DFT results

[PBE+D3(BJ)] Mo3ReS8 (Pmm2), +2% biaxial strain in the (010) plane: maximum distance from Mo to its first-shell neighbors = 2.448 angstrom, out-of-plane strain normal to (010) = -0.877 %
[PBEsol] TiTaMo₂ (Imm2, no. 44), +2% biaxial strain parallel to (100): maximum distance from Mo to its first-shell neighbors = 2.794 angstrom, out-of-plane strain normal to (100) = -1.564 %
[rVV10] WMoTe4 (Pmma): maximum distance from Mo to its first-shell neighbors = 2.768 angstrom
[PBE+D3(BJ)] WMo₂S₄Se₂ (Cm, no. 8), ε_[010] = -1.5%, uniaxial: maximum distance from Mo to its first-shell neighbors = 2.541 angstrom, mean transverse normal strain = 0.320 %
[PBE+D3(BJ)] ordered W₀.₂₅Mo₀.₇₅Te₂ (Pm, no. 6), -1.5% biaxial strain parallel to (001): maximum distance from Mo to its first-shell neighbors = 2.836 angstrom, out-of-plane strain normal to (001) = 2.055 %
[PBEsol] W₂MoO₉ (Cmmm, no. 65), +3.6% biaxial strain parallel to (001): maximum distance from Mo to its first-shell neighbors = 1.956 angstrom, out-of-plane strain normal to (001) = -0.401 %
[PBEsol] WMo3Ir2Pt2 (Pmm2), +3.6% uniaxial strain along [010]: maximum distance from Mo to its first-shell neighbors = 2.834 angstrom, mean transverse normal strain = -0.859 %
[PBE] W₅Mo₂ (C2/m, no. 12), -0.8% biaxial strain parallel to (010): maximum distance from Mo to its first-shell neighbors = 2.758 angstrom, out-of-plane strain normal to (010) = 0.760 %
[PBE] ordered W₀.₅Mo₀.₅O₃ (Pmm2, no. 25), +1.5% biaxial strain parallel to (010): maximum distance from Mo to its first-shell neighbors = 1.939 angstrom, out-of-plane strain normal to (010) = -0.526 %
[r2SCAN] WMo3N4 (C2/m), -1.2% biaxial strain in the (100) plane: maximum distance from Mo to its first-shell neighbors = 2.203 angstrom, out-of-plane strain normal to (100) = 0.750 %
[PBE+D3(BJ)] WMoSeTe₃ (Pm, no. 6), -1% biaxial strain parallel to (001): maximum distance from Mo to its first-shell neighbors = 2.916 angstrom, out-of-plane strain normal to (001) = 1.765 %